Calculated properties

crystal, space group, case, method, volume [Å^3/atom]
lead zirconium tin oxide Pb2ZrSnO6, P4/mmm, -, RPBE, 15
Mn2BiSbO6, R3, (0001) plane strained biaxially by +1.5%, PET-OMat-S (machine-learned potential), 13